{"formula": "Ba2CoF6", "sg": "Cmce", "xc": "r2SCAN+U", "Ba 5p PDOS per atom integrated over occupied states": 5.9, "VBM-referenced center of mass of the occupied Ba 5p partial DOS [eV]": -10.57, "Co 3d PDOS per atom integrated over occupied states": 7.1, "VBM-referenced center of mass of the occupied Co 3d partial DOS [eV]": -2.14, "F 2p PDOS per atom integrated over occupied states": 5.8, "VBM-referenced center of mass of the occupied F 2p partial DOS [eV]": -3.30}
{"formula": "Ni(O2)2F2", "sg": "Pca2_1", "xc": "r2SCAN", "avg. spin mag. moment per Ni (own + induced) [μB]": 1.42}